DFT results

When a wurtzite AlN (10-10) slab model (space group P63mc, 6 cation layers, no substrate) (2×1 slab, coverage of 1 NH3 per 31 Å² on each face) is calculated with r2SCAN+rVV10 (remark: not checked against measurements), the mean bond distance from surface N to its 3 nearest-neighbor cations is 1.82 angstrom, the average Bader charge of surface N_3c is -2.35 e, the mean bond distance from surface N to its 4 nearest-neighbor cations is 1.90 angstrom, the average Bader charge of surface N_4c is -2.40 e, the average M–NH bond length for surface NH coordinated to 3 cations is 1.91 angstrom and the average net charge from Bader analysis of surface NH attached to 3 metal centers is -1.64 e.
When a free-standing (101) film of 8 cation layers cut from polar orthorhombic (Pca21) ZrO2 (polar axis c, with 1 × (3 O replaced by 2 N) on each face per 37 Å² cell, faces named by its polarization as cut) is calculated with r2SCAN+rVV10 (remark: not checked against measurements; the film left that phase as it relaxed, and what it became depends on the search), the average bond length of 3-fold coordinated N at the positive polar surface is 2.14 angstrom, the average q_Bader of N bound to 3 cations (P+ face) is -1.77 e, the average bond length of 3-fold coordinated O at the positive polar surface is 2.12 angstrom and the average q_Bader of O bound to 3 cations (P+ face) is -1.32 e.
When a free-standing (0001) film of 6 cation layers cut from wurtzite (P63mc) GaN (2×2 cell, with 3 × (Cl⁻ added on the positive face and H⁺ added on the negative face) per 35 Å² cell) is calculated with r2SCAN+rVV10 (remark: not checked against measurements), the average bond length of 3-fold coordinated N at the negative polar surface is 1.88 angstrom, the average Bader charge of N bonded to 3 cations at the negative polar face is -1.60 e, the average cation–NH bond length for 3-fold coordinated NH on the negative polar surface is 1.96 angstrom and the average net Bader charge of 3-fold cation-coordinated NH at the negative polar surface is -1.10 e.